When the band of the O-H stretch of OH bonded to Hf (the highest in wavenumber of 3 such; one mode per cell) at the reacting site before the step Hf-O-H* + TiCl4 → Hf-O-TiCl3* + HCl (earlier: HfCl4 binds at O-H and loses Cl as HCl, then H2O replaces the grafted group's Cl with OH, releasing HCl (three times)) on α-cristobalite SiO2(101) with 4.9 single silanols per nm² (1.6 nm² cell) is calculated with rev-vdW-DF2 (remark: not checked against measurements), the per-cell infrared absorption intensity for light polarized normal to the surface is 99 km/mol.

When the band of the bend of OH bonded to Si (mixed with the Si-O stretch of OH bonded to Si; motion of the slab's own bonds; one mode per cell) at the reacting site after the step O-H* + O-MoO2Cl* → (O)2MoO2* + HCl (earlier: MoO2Cl2 binds at O-H and loses Cl as HCl) on Si(100)-(2×1), with one OH and one H on each dimer, and every OH on the same side of the row (1.2 nm² cell) is calculated with rev-vdW-DF2 (remark: not checked against measurements; the product may have lower forms), the per-cell infrared absorption intensity for light polarized normal to the surface is 11 km/mol.